We ran r2SCAN+rVV10 on Fm-3m Pt(110) on R3m CsGeI3(11-20) and found that its shortest film–substrate distance is 2.34 Å and its interface dipole potential is -0.0460 eV.

We ran r2SCAN+rVV10 on Pm-3m TbHg(100) deposited on Fm-3m KF(100) and found that its shortest film–substrate distance is 2.35 Å and its interface dipole potential is 3.71 eV.

When C2/c Pd₅B₂(100) deposited on P6₃/mmc WSe₂(0001) is calculated with r2SCAN+rVV10, the shortest film–substrate distance is 2.51 Å and the interface dipole potential is 0.473 eV.

We ran r2SCAN+rVV10 on P2₁/m Pt₆Si₅(001) deposited on P4₂/mnm TiO₂(100) and found that its shortest film–substrate distance is 1.69 Å and its interface dipole potential is -0.361 eV.

When P4₂/mnm TaO₂(100) deposited on P6₃/mmc WSe₂(0001) is calculated with r2SCAN+rVV10, the shortest film–substrate distance is 3.07 Å and the interface dipole potential is 0.124 eV.

When P4₂/mnm IrO₂(100) deposited on Pmc2₁ AlGaN₂(100) [wurtzite (11-20)] is calculated with r2SCAN+rVV10, the shortest film–substrate distance is 1.51 Å and the interface dipole potential is 1.60 eV.

When Fm-3m Ag(111) deposited on F-43m GaP(111)B is calculated with r2SCAN+rVV10, the shortest film–substrate distance is 2.58 Å and the interface dipole potential is -1.25 eV.

When Cmce CoGe₂(110) deposited on P-3m1 MgCl₂(0001) is calculated with r2SCAN+rVV10, the shortest film–substrate distance is 3.30 Å and the interface dipole potential is 0.424 eV.

When P6/mmm LaCu2(10-11) on Pmc21 AlGaN2(110) [wurtzite (10-10)], fit 2 is calculated with r2SCAN+rVV10, the shortest film–substrate distance is 2.32 Å and the interface dipole potential is -1.53 eV.

When Fm-3m ScAs(100) on Pm-3m BaSnO3(100) is calculated with r2SCAN+rVV10, the shortest film–substrate distance is 2.27 Å and the interface dipole potential is 0.506 eV.

We ran r2SCAN+rVV10 on P6₃/mcm Nb₅N₆(10-12) deposited on P-31m PbSb₂O₆(10-11) and found that its shortest film–substrate distance is 1.96 Å and its interface dipole potential is -1.43 eV.

We ran r2SCAN+rVV10 on P63/mmc Ti(10-10) on R-3m AgScO2(01-12) and found that its shortest film–substrate distance is 1.91 Å and its interface dipole potential is 0.724 eV.

When P-42₁c Pd₄Se(110) deposited on P4₂/mnm SnO₂(101), lattice match 2 is calculated with r2SCAN+rVV10, the shortest film–substrate distance is 2.11 Å and the interface dipole potential is -1.41 eV.

We ran r2SCAN+rVV10 on Pm-3n Nb3Sn(110) on F-43m ZnS(110) and found that its shortest film–substrate distance is 2.44 Å and its interface dipole potential is -0.723 eV.

We ran r2SCAN+rVV10 on P-6m2 MoP(10-10) on Cm B4C(010) and found that its shortest film–substrate distance is 1.83 Å and its interface dipole potential is 0.808 eV.

When P-3m1 SiTe₂(0001) deposited on P6₃mc ZnO(0001)A is calculated with r2SCAN+rVV10, the shortest film–substrate distance is 1.97 Å and the interface dipole potential is 0.0256 eV.

When Fm-3m Al(100) deposited on Fd-3m ZnGa₂O₄(100), lattice match 2 is calculated with r2SCAN+rVV10, the shortest film–substrate distance is 1.79 Å.

We ran r2SCAN+rVV10 on P63/mmc Co(0001) on Fm-3m MgS(100) and found that its shortest film–substrate distance is 2.42 Å and its interface dipole potential is 1.79 eV.

We ran r2SCAN+rVV10 on Im-3m W(111) deposited on Fm-3m CaF₂(111) and found that its shortest film–substrate distance is 2.18 Å and its interface dipole potential is 0.793 eV.

We ran r2SCAN+rVV10 on P-3m1 Ag2F(10-10) on P63mc InN(10-10), fit 2 and found that its shortest film–substrate distance is 2.11 Å and its interface dipole potential is 0.383 eV.

When Im-3m V(100) on Fd-3m Ge(100) is calculated with r2SCAN+rVV10, the shortest film–substrate distance is 2.40 Å and the interface dipole potential is -0.650 eV.

We ran r2SCAN+rVV10 on Fm-3m YH₂(111) deposited on F-43m SiGe(110) and found that its shortest film–substrate distance is 2.73 Å and its interface dipole potential is -2.21 eV.

We ran r2SCAN+rVV10 on Pbam Ru₅Si₃(100) deposited on Fd-3m Ge(100), lattice match 3 and found that its shortest film–substrate distance is 2.36 Å and its interface dipole potential is -0.0782 eV.

We ran r2SCAN+rVV10 on Fm-3m Cu(100) deposited on P6₃mc BeO(10-10) and found that its shortest film–substrate distance is 2.13 Å and its interface dipole potential is 0.677 eV.

When P4/mbm Mo₃B₂(100) deposited on R-3m Ba₃As₂O₈(01-12) is calculated with r2SCAN+rVV10, the shortest film–substrate distance is 2.04 Å and the interface dipole potential is 2.06 eV.

When Fm-3m Pt(100) deposited on P6₃mc ZnO(10-10) is calculated with r2SCAN+rVV10, the shortest film–substrate distance is 2.08 Å and the interface dipole potential is 0.662 eV.

We ran r2SCAN+rVV10 on P63/mmc Hf(10-10) on F-43m BN(110) and found that its shortest film–substrate distance is 2.10 Å and its interface dipole potential is -1.10 eV.

We ran r2SCAN+rVV10 on P6/mmm BaAg₅(0001) deposited on Fm-3m CaSe(100) and found that its shortest film–substrate distance is 2.72 Å and its interface dipole potential is 1.25 eV.

When Fm-3m PrH₂(110) deposited on Fm-3m CaS(100), lattice match 2 is calculated with r2SCAN+rVV10, the shortest film–substrate distance is 2.45 Å and the interface dipole potential is -0.270 eV.

We ran r2SCAN+rVV10 on Fm-3m Ag(100) deposited on Fm-3m Li₂S(111) and found that its shortest film–substrate distance is 2.59 Å and its interface dipole potential is 1.52 eV.

When Im-3m Li(100) deposited on Fm-3m CaO(100) is calculated with r2SCAN+rVV10, the shortest film–substrate distance is 1.96 Å and the interface dipole potential is 2.33 eV.

We ran r2SCAN+rVV10 on C2/m CuAl(001) deposited on Fm-3m MgO(100) and found that its shortest film–substrate distance is 2.17 Å and its interface dipole potential is 1.75 eV.